Computed values

Task: estimate the r²SCAN result for La3Rh8In (space group R3m, No. 160).
Answer: interband imaginary permittivity ε″ at 3 eV 16 and interband imaginary permittivity ε″ at 5 eV 9.7

Task: estimate the r²SCAN result for Mg3Au13 (space group P4mm).
Answer: interband imaginary permittivity ε″ at 0.5 eV 154, interband imaginary permittivity ε″ at 0.75 eV 77, interband imaginary permittivity ε″ at 1 eV 28, interband imaginary permittivity ε″ at 1.25 eV 17, interband imaginary permittivity ε″ at 1.5 eV 9.4 and interband imaginary permittivity ε″ at 2 eV 4.9

Q: What does r²SCAN give for MoCrMn4 (space group F-43m, No. 216)?
A: The interband imaginary permittivity ε″ at 3 eV is 21 and the interband imaginary permittivity ε″ at 5 eV is 10.

Task: estimate the r²SCAN result for TmCoGe2 (space group Cmcm).
Answer: interband imaginary permittivity ε″ at 3 eV 13 and interband imaginary permittivity ε″ at 5 eV 11

Task: estimate the r²SCAN result for HfZr3W8 (space group R3m, No. 160).
Answer: interband imaginary permittivity ε″ at 0.5 eV 17, interband imaginary permittivity ε″ at 0.75 eV 23, interband imaginary permittivity ε″ at 1 eV 30, interband imaginary permittivity ε″ at 1.25 eV 31, interband imaginary permittivity ε″ at 1.5 eV 33 and interband imaginary permittivity ε″ at 2 eV 32

Q: What does r²SCAN give for Sc4C2TeS (space group P-6m2, No. 187)?
A: The interband imaginary permittivity ε″ at 3 eV is 7.6 and the interband imaginary permittivity ε″ at 5 eV is 8.4.

Q: What does r²SCAN give for PdCu4Zn4 (space group I4/mmm)?
A: The interband imaginary permittivity ε″ at 0.5 eV is 45, the interband imaginary permittivity ε″ at 0.75 eV is 18, the interband imaginary permittivity ε″ at 1 eV is 8.4, the interband imaginary permittivity ε″ at 1.25 eV is 4.5, the interband imaginary permittivity ε″ at 1.5 eV is 3.5 and the interband imaginary permittivity ε″ at 2 eV is 3.7.

Task: estimate the r²SCAN result for Ba2NiPt6Si (space group R-3m, No. 166).
Answer: interband imaginary permittivity ε″ at 3 eV 13 and interband imaginary permittivity ε″ at 5 eV 5.4

Task: estimate the r²SCAN result for BaMg2Ir (space group Cmcm).
Answer: interband imaginary permittivity ε″ at 0.5 eV 27, interband imaginary permittivity ε″ at 0.75 eV 29, interband imaginary permittivity ε″ at 1 eV 24, interband imaginary permittivity ε″ at 1.25 eV 19, interband imaginary permittivity ε″ at 1.5 eV 22 and interband imaginary permittivity ε″ at 2 eV 14

Q: What does r²SCAN give for V2BC (space group Cmcm, No. 63)?
A: The interband imaginary permittivity ε″ at 3 eV is 16 and the interband imaginary permittivity ε″ at 5 eV is 12.

Q: What does r2SCAN+U give for YMn7O12 (space group Im-3, No. 204)?
A: The interband imaginary permittivity ε″ at 3 eV is 1.9 and the interband imaginary permittivity ε″ at 5 eV is 4.9.

Task: estimate the r²SCAN result for YPd2Pt3 (space group P6/mmm, No. 191).
Answer: interband imaginary permittivity ε″ at 3 eV 12 and interband imaginary permittivity ε″ at 5 eV 5.9

Q: What does r²SCAN give for Sr2Mg5Zn4 (space group C2/m, No. 12)?
A: The interband imaginary permittivity ε″ at 0.5 eV is 92, the interband imaginary permittivity ε″ at 0.75 eV is 50, the interband imaginary permittivity ε″ at 1 eV is 32, the interband imaginary permittivity ε″ at 1.25 eV is 24, the interband imaginary permittivity ε″ at 1.5 eV is 21 and the interband imaginary permittivity ε″ at 2 eV is 14.

Q: What does r²SCAN give for YAu2Ga2 (space group I4/mmm, No. 139)?
A: The interband imaginary permittivity ε″ at 0.5 eV is 59, the interband imaginary permittivity ε″ at 0.75 eV is 30, the interband imaginary permittivity ε″ at 1 eV is 18, the interband imaginary permittivity ε″ at 1.25 eV is 16, the interband imaginary permittivity ε″ at 1.5 eV is 14 and the interband imaginary permittivity ε″ at 2 eV is 15.

Task: estimate the r²SCAN result for Sr2CoPtN (space group P4/mmm, No. 123).
Answer: interband imaginary permittivity ε″ at 0.5 eV 17, interband imaginary permittivity ε″ at 0.75 eV 20, interband imaginary permittivity ε″ at 1 eV 23, interband imaginary permittivity ε″ at 1.25 eV 15, interband imaginary permittivity ε″ at 1.5 eV 13 and interband imaginary permittivity ε″ at 2 eV 18

Task: estimate the r²SCAN result for MgSn3 (space group Pm-3m, No. 221).
Answer: interband imaginary permittivity ε″ at 3 eV 10 and interband imaginary permittivity ε″ at 5 eV 1.7